At the DFT (PBEsol) level, Na2Te (Fm-3m) shows a ρ of 3.020 g/cm^3, a mean nearest-neighbour (NN) spacing of 3.141 Å, a cell length a of 7.255 Å and a mean bond length between the Te site and its 8 nearest neighbours of 3.141 Å. Measurements on it find a density of 2.9 g/cm³ and a = 7.31 Å (fluorite, X-ray diffraction).